Computed values

| Crystal | Symmetry | Functional | Density of states N(E) averaged over approximately EF ± 0.4 eV [states/eV per atom] |
|---|---|---|---|
| ZrTaMo₂Si₈ | C222, #21 | PBE | 0.360 |